Simulation summary

When Mg/Nb co-substituted Pca2₁ ZrO2 (Mg on 6.25% of cation sites, Nb on 12.5% of cation sites) (stress-free, one quasi-random Zr26Nb4Mg2O64 cell, single domain, axis 1 the long one and 3 along the polarization as counted from fluorite) is calculated with DFT (r2SCAN) (remark: not checked against measurements), the elastic constant C44 is 78 GPa, the elastic constant C55 is 70 GPa and the elastic constant C66 is 108 GPa.

We ran r2SCAN+rVV10 on Sc,F-codoped polar orthorhombic Hf0.5Zr0.5O2 (Pca2₁) with Sc on 3.12% of cation sites and F on 1.56% of anion sites (stress-free, one quasi-random Zr16Hf15ScO63F cell, single domain, axis 1 the long one and 3 along the polarization as counted from fluorite) (remark: not checked against measurements) and found that its elastic constant C44 is 92 GPa, its elastic constant C55 is 94 GPa and its elastic constant C66 is 132 GPa.

We ran DFT (LDA) on Mg/W co-substituted Pca2₁ Hf0.5Zr0.5O2 (Mg on 6.25% of cation sites, W on 6.25% of cation sites) (stress-free, one quasi-random Hf14Zr14Mg2W2O64 cell, single domain, axis 1 the long one and 3 along the polarization as counted from fluorite) (remark: not checked against measurements) and found that its elastic constant C44 is 85 GPa, its elastic constant C55 is 88 GPa and its elastic constant C66 is 123 GPa.

We ran DFT (LDA) on La/W co-substituted Pca2₁ Hf0.5Zr0.5O2 (La on 6.25% of cation sites, W on 3.12% of cation sites) (stress-free, one quasi-random Zr15Hf14La2WO64 cell, single domain, axis 1 the long one and 3 along the polarization as counted from fluorite) (remark: not checked against measurements) and found that its elastic constant C44 is 86 GPa, its elastic constant C55 is 86 GPa and its elastic constant C66 is 122 GPa.

We ran DFT (LDA) on Y,H-codoped polar orthorhombic ZrO2 (Pca2₁) with Y on 6.25% of cation sites and H on 3.12% of anion sites (stress-free, one quasi-random Zr30Y2O62H2 cell, single domain, axis 1 the long one and 3 along the polarization as counted from fluorite) (remark: not checked against measurements) and found that its elastic constant C44 is 83 GPa, its elastic constant C55 is 86 GPa and its elastic constant C66 is 121 GPa.

When polar orthorhombic (Pca21) HfO2 with Al on 3.12% of the cation sites, Sc on 3.12% of the cation sites and compensating vacancies on 1.56% of the O sites (stress-free, one quasi-random Hf30AlScO63 cell, single domain, axis 1 the long one and 3 along the polarization as counted from fluorite) is calculated with DFT (r2SCAN) (remark: not checked against measurements), the elastic constant C44 is 92 GPa, the elastic constant C55 is 79 GPa and the elastic constant C66 is 124 GPa.

When polar orthorhombic (Pca21) Hf0.5Zr0.5O2 with Ba on 3.12% of the cation sites and Ta on 6.25% of the cation sites (stress-free, one quasi-random Zr15Hf14Ta2BaO64 cell, single domain, axis 1 the long one and 3 along the polarization as counted from fluorite) is calculated with DFT (PBEsol) (remark: not checked against measurements), the elastic constant C44 is 82 GPa, the elastic constant C55 is 83 GPa and the elastic constant C66 is 118 GPa.

When polar orthorhombic (Pca21) Hf0.5Zr0.5O2 with Tm on 12.5% of the cation sites and compensating vacancies on 3.12% of the O sites (stress-free, one quasi-random Hf14Zr14Tm4O62 cell, single domain, axis 1 the long one and 3 along the polarization as counted from fluorite) is calculated with DFT (r2SCAN) (remark: not checked against measurements), the elastic constant C44 is 74 GPa, the elastic constant C55 is 59 GPa and the elastic constant C66 is 98 GPa.

We ran DFT (PBEsol) on Y,H-codoped polar orthorhombic Hf0.5Zr0.5O2 (Pca2₁) with Y on 6.25% of cation sites and H on 3.12% of anion sites (stress-free, one quasi-random Hf15Zr15Y2O62H2 cell, single domain, axis 1 the long one and 3 along the polarization as counted from fluorite) (remark: not checked against measurements) and found that its elastic constant C44 is 83 GPa, its elastic constant C55 is 81 GPa and its elastic constant C66 is 117 GPa.

We ran DFT (LDA) on Se-substituted polar orthorhombic Hf0.5Zr0.5O2 (Pca2_1) with Se on 1.56% of the anion sites (stress-free, one quasi-random Hf16Zr16O63Se cell, single domain, axis 1 the long one and 3 along the polarization as counted from fluorite) (remark: not checked against measurements) and found that its elastic constant C44 is 86 GPa, its elastic constant C55 is 94 GPa and its elastic constant C66 is 124 GPa.

When Si-substituted Pca2₁ Hf0.25Zr0.75O2, 3.12% of cation sites (stress-free, one quasi-random Zr24Hf7SiO64 cell, single domain, axis 1 the long one and 3 along the polarization as counted from fluorite) is calculated with r2SCAN+rVV10 (remark: not checked against measurements), the elastic constant C44 is 74 GPa, the elastic constant C55 is 76 GPa and the elastic constant C66 is 106 GPa.

We ran DFT (r2SCAN) on Si-substituted Pca2₁ Hf0.25Zr0.75O2, 6.25% of cation sites (stress-free, one quasi-random Zr23Hf7Si2O64 cell, single domain, axis 1 the long one and 3 along the polarization as counted from fluorite) (remark: not checked against measurements; a more distorted form of the stress-free polar phase is lower) and found that its elastic constant C44 is 77 GPa, its elastic constant C55 is 35 GPa and its elastic constant C66 is 87 GPa.

When Sr/W co-substituted Pca2₁ HfO2 (Sr on 6.25% of cation sites, W on 6.25% of cation sites) (stress-free, one quasi-random Hf28Sr2W2O64 cell, single domain, axis 1 the long one and 3 along the polarization as counted from fluorite) is calculated with DFT (r2SCAN) (remark: not checked against measurements), the elastic constant C44 is 86 GPa, the elastic constant C55 is 76 GPa and the elastic constant C66 is 115 GPa.

When Sc,H-codoped polar orthorhombic ZrO2 (Pca2₁) with Sc on 3.12% of cation sites and H on 1.56% of anion sites (stress-free, one quasi-random Zr31ScO63H cell, single domain, axis 1 the long one and 3 along the polarization as counted from fluorite) is calculated with r2SCAN+rVV10 (remark: not checked against measurements), the elastic constant C44 is 86 GPa, the elastic constant C55 is 89 GPa and the elastic constant C66 is 123 GPa.

When Y,Cl-codoped polar orthorhombic ZrO2 (Pca2₁) with Y on 6.25% of cation sites and Cl on 3.12% of anion sites (stress-free, one quasi-random Zr30Y2O62Cl2 cell, single domain, axis 1 the long one and 3 along the polarization as counted from fluorite) is calculated with r2SCAN+rVV10 (remark: not checked against measurements), the elastic constant C44 is 80 GPa, the elastic constant C55 is 84 GPa and the elastic constant C66 is 115 GPa.

When Sc/P co-substituted Pca2₁ HfO2 (Sc on 3.12% of cation sites, P on 3.12% of cation sites) (stress-free, one quasi-random Hf30ScPO64 cell, single domain, axis 1 the long one and 3 along the polarization as counted from fluorite) is calculated with r2SCAN+rVV10 (remark: not checked against measurements), the elastic constant C44 is 91 GPa, the elastic constant C55 is 86 GPa and the elastic constant C66 is 125 GPa.

When polar orthorhombic (Pca21) Hf0.5Zr0.5O2 with uncompensated vacancies on 3.12% of the O sites ((001) film at -2% biaxial strain, one quasi-random Hf16Zr16O62 cell, single domain, axis 1 the long one and 3 along the polarization as counted from fluorite) is calculated with DFT (LDA) (remark: not checked against measurements), the elastic constant C44 is 93 GPa, the elastic constant C55 is 106 GPa and the elastic constant C66 is 153 GPa.